DFT results

[AM05] ScAgTiS4 (Imma), Sb substituting for Ti, 1 in 4 (remark: doubtful): cell spin magnetic moment = 0.001 μ_B, maximum site-projected spin moment = 0.000 μ_B